First-principles data

CsSrSbBr6 in P312, No. 149, neutral Br-site vacancy (V_Br), 27 atoms/cell / PBEsol / net magnetic moment of the simulation cell (spin only) 0.999 Bohr magnetons / largest atomic spin magnetic moment 0.321 Bohr magnetons
BaSrGeS4 in P21/m / HSE06 / enthalpy of formation -1.61 eV atom⁻¹